First-principles data

| Compound | Space group | Method | Result |
|---|---|---|---|
| marcasite-type RuAs₂ | - | PET-MAD-S 1.6 (machine-learned potential) | Hill shear modulus 116.1 GPa; VRH-averaged elastic modulus E 275.1 GPa; VRH Poisson's ratio 0.184; polycrystalline P-wave velocity 6.046 km s⁻¹; isotropic aggregate VS 3.762 km s⁻¹; elastic Debye temperature θD 480.8 K |
| TiCrCN | R3m | PET-OMat-S (machine-learned potential) | Hill shear modulus 105.2 GPa; VRH-averaged elastic modulus E 271.5 GPa; elastic constant C11 375.7 GPa; elastic constant C12 147.6 GPa; elastic constant C13 124.2 GPa; elastic constant C33 405.8 GPa |
| HfZrN2O | Cm | MACE-MPA-0 (machine-learned potential) | Hill shear modulus 77.74 GPa; VRH-averaged elastic modulus E 206.2 GPa; VRH Poisson's ratio 0.326; polycrystalline P-wave velocity 5.953 km s⁻¹; isotropic aggregate VS 3.026 km s⁻¹; elastic Debye temperature θD 437.7 K |
| AlFeLa₂O₆ | R-3 | MACE-MPA-0 (machine-learned potential) | Hill shear modulus 81.06 GPa; VRH-averaged elastic modulus E 208.9 GPa; elastic constant C11 283.0 GPa; elastic constant C12 123.0 GPa; elastic constant C13 93.87 GPa; elastic constant C33 293.5 GPa |